Computed values

ordered Hg₀.₅Zn₀.₅Se [I4̄2d, No. 122], at 4.5 GPa by GAM -> lowest optical phonon at the zone centre (negative if imaginary) 28.34 cm⁻¹
LaInO₃ [P6₃/mmc, No. 194], at 16 GPa by DFT-PBEsol -> lowest optical phonon at the zone centre (negative if imaginary) 66.44 cm⁻¹
In₂TeS₄ [C2/m, No. 12], biaxially strained by -0.75% in the (001) plane by MACE-MPA-0+D3(BJ) (machine-learned potential) -> lowest optical phonon at the zone centre (negative if imaginary) 33.81 cm⁻¹
SnPbGe₄S₂Te₄ [Cm, No. 8], biaxially strained by +3% in the (001) plane, cell otherwise fixed by PET-OMAD-S (machine-learned potential) -> lowest optical phonon at the zone centre (negative if imaginary) 39.06 cm⁻¹
K₂PtS₂ [Immm, No. 71], biaxially strained by +3% in the (010) plane by DFT-r2SCAN -> lowest optical phonon at the zone centre (negative if imaginary) 84.87 cm⁻¹, mean electronic relative permittivity 5.043, long-wavelength refractive index (mean over directions) 2.246
AgCu₂Ti [I4̄m2, No. 119] by DFT-PBEsol -> lowest optical phonon at the zone centre (negative if imaginary) 143.1 cm⁻¹, resistivity from phonons at 300 K (in the basal plane) 27.31 μΩ cm, resistivity from phonons at 300 K (along c) 61.42 μΩ cm, electron-phonon coupling constant λ 0.386, electrons' mean free path at 300 K 3.777 nm
Zr₃S₃Se₂Te [P3m1, No. 156], biaxially strained by -1.6% in the (0001) plane by rVV10 -> lowest optical phonon at the zone centre (negative if imaginary) 22.01 cm⁻¹
ZB GaAs, [111] axis strained uniaxially by +3.6% by PET-OMat-S+D3(BJ) (machine-learned potential) -> lowest optical phonon at the zone centre (negative if imaginary) 248.5 cm⁻¹
TaW₄Ru [P3̄m1, No. 164] by DFT-HSE06 -> lowest optical phonon at the zone centre (negative if imaginary) 115.5 cm⁻¹
BaMnGa₂Ge [P4/mmm, No. 123] by DFT-r2SCAN -> lowest optical phonon at the zone centre (negative if imaginary) 102.5 cm⁻¹
CaBeZnTe₃ [P3m1, No. 156] by DFT-PBEsol -> lowest optical phonon at the zone centre (negative if imaginary) 16.65 cm⁻¹, mean electronic relative permittivity 7.180, long-wavelength refractive index (mean over directions) 2.680
L10 CoPt, uniaxially strained by +2% along [001], zero transverse strain by SevenNet-l3i5 (machine-learned potential) -> lowest optical phonon at the zone centre (negative if imaginary) 125.1 cm⁻¹